r2SCAN meta-GGA run on hafnium nickel silicide (HfNiSi) (Pnma) finished: G = 115 GPa, E = 286 GPa
r2SCAN meta-GGA run on zinc hafnium oxide (Zn₂HfO₄) (R3̄m) finished: mass per unit volume = 7.68 g/cc, E_compound − E_competing phases = 171 meV/atom, cohesive energy Ec = 5.35 eV per atom
r²SCAN+U run on B-phase VO₂ finished: largest local moment = 1.05 Bohr magnetons, volume magnetization μ0M = 0.34 T, abs(P(EF)) = 100 %, energy of the lowest non-ferromagnetic order relative to the ferromagnetic state = 7 meV per magnetic atom
r²SCAN+U+rVV10 run on Co₂ClF₃ (C2/m) finished: calculated direct band gap = 2.35 eV
r²SCAN+U run on barium iron oxide (BaFe₆O₁₀) (F23) finished: G = 26 GPa, E = 70 GPa
r2SCAN meta-GGA run on niobium vanadium arsenide (NbV₂As₃) (P6̄m2) finished: ΔHf = -0.69 eV per atom
r2SCAN meta-GGA run on gold molybdenum nitride (AuMoN) (P3m1) finished: calculated E_gap = 0.00 eV
r2SCAN meta-GGA run on Li4Y3BiF16 (P-4) finished: cell volume per atom = 12.2 A^3/atom